Ru(0001) precovered with one monolayer of H in threefold fcc hollows, tricarbonyl(trimethylenemethane)ruthenium adsorbed, supercell area of 1.01 nm²
functional: optB88-vdW//r²SCAN+rVV10
remark: not checked against measurements
molecular adsorption energy (negative if bound): -0.57 eV

amorphous HfO2 with a surface F density of 6.7 nm⁻², reaction MoCl5 → MoCl4* + Cl* at a full inhibitor layer of (dimethylamino)trimethylsilane (bound by SiMe3(NMe2) + F* → C2H6N* + SiC3H9F; 2.5 per nm²), supercell area of 1.19 nm²
functional: HSE06-D3(BJ)//r²SCAN+rVV10
remark: not checked against measurements; one patch of a glass that a learned potential made; the slab has a lower form
energy of the transition state with respect to the separated reactants: -0.36 eV
reaction barrier from the adsorbed state: 0.86 eV
inhibitor-induced shift in transition-state energy (inhibited minus uninhibited surface, each at its best site): 1.61 eV

bare W(110) slab, reaction Mo(CO)6 → Mo(CO)5* + CO* at a full inhibitor layer of aniline (bound by aniline → C6H6N* + ½ H2; 2.7 per nm²), at a gas pressure of 10 Pa, in a 1.48 nm² simulation cell
functional: transition-state theory on r²SCAN+rVV10
remark: not checked against measurements; from a constrained structure, not a true saddle; the top may be a constrained point on the way into the layer; with estimated vibrations
Arrhenius activation energy for reaction from the adsorbed state (250 °C): 0.41 eV
log10 of the pre-exponential factor for the reaction from the adsorbed state in s⁻¹ at 250 °C: 10.0
log10[k(250 °C)/s⁻¹] for the adsorbed precursor state reacting: 6.0
decadic logarithm of the reverse reaction rate constant, k in s⁻¹, at 250 °C: -5.6
log10 of the reaction probability per impingement at T = 250 °C: -5.5

bare TiN(100), RuO4 adsorbed on a full inhibitor layer of hexanethiol (bound by HexSH → C6H13S* + ½ H2; 5.6 per nm²), 1.78 nm² cell
functional: transition-state theory on r²SCAN+rVV10
remark: not checked against measurements; with estimated vibrations
Arrhenius parameter Ea of molecular desorption at 250 °C: 0.46 eV
log10 of the first-order rate constant for molecular desorption in s⁻¹ at 150 °C: 9.9
log10 of the first-order rate constant for molecular desorption in s⁻¹ at 250 °C: 11.0
log10 of the first-order rate constant for molecular desorption in s⁻¹ at 350 °C: 11.7

bare Cu(111) slab, reaction HfCl4 → HfCl3* + Cl* at a full inhibitor layer of isopropanol (bound by iPrOH → C3H7O* + ½ H2; 3.4 per nm²), less one molecule per cell,, supercell area of 1.48 nm²
functional: r²SCAN+rVV10
remark: not checked against measurements
ΔE_rxn (separated reactants → adsorbed products): -1.00 eV

bare Mo(110) slab, reaction MoO2Cl2 → MoOCl2* + O* at a full inhibitor layer of hexanethiol (bound by HexSH → C6H13S* + ½ H2; 5.9 per nm²), less one molecule per cell,, at a gas pressure of 10 Pa, in a 1.54 nm² simulation cell
functional: transition-state theory on rev-vdW-DF2//r²SCAN+rVV10
remark: not checked against measurements; from a constrained structure, not a true saddle; the adsorbed precursor is ionized, so this holds only at about one per cell; the inhibitors move aside, over an unknown barrier; the reference layer relaxed to a lower form; the top may be a constrained point on the way into the layer; with estimated vibrations
Arrhenius activation energy for reaction from the adsorbed state (400 °C): 0.66 eV
log10[k(400 °C)/s⁻¹] for the adsorbed precursor state reacting: 7.2

α-cristobalite SiO2(101) with 4.9 Cl per nm², reaction RuCp2 → Ru(C5H5)* + C5H5* (opening one of the surface's Si-O bonds; RuCp2 = bis(cyclopentadienyl)ruthenium), 1.63 nm² cell, gas at 10 Pa
functional: transition-state theory on r²SCAN+rVV10
remark: this method missed its lab check on sticking probabilities; other bonds change too; the product can fall back, so it assumes a further step that takes 1 s; with estimated vibrations
log10(r_net / s⁻¹) per site at 150 °C, competing reactions neglected: -76.4
log10(r_net / s⁻¹) per site at 250 °C, competing reactions neglected: -64.2
log10(r_net / s⁻¹) per site at 350 °C, competing reactions neglected: -55.8
log10(r_net / s⁻¹) per site at 450 °C, competing reactions neglected: -49.8